InAg2Se2S in Cc; LDA; density of states within about 0.4 eV of the Fermi level: 0.521 states/eV per atom